DFT results

compound; symmetry; system; theory; remark; net spin moment of the cell [μB]; largest spin moment on one atom [μB]
TiSn2Se6; P-3m1; P substituting for Se (site 3 of 3), 1 in 24; LDA; doubtful: the moment doesn't fit the electron count, so bands are partly filled on this k-mesh; 0.590; 0.179
galena (lead sulfide); No. 225; gallium substitutional on lead, 1/16 substitution; PBEsol; doubtful; 0.407; 0.095
Al4P3As; Amm2; neutral As vacancy, under -1% of biaxial strain in the (001) plane, 32-atom cell; SCAN; -; 1; 0.071
alpha-quartz germanium dioxide; -; aluminum substitutional on germanium, 16.7% Al-doped; PBEsol; -; 1; 0.164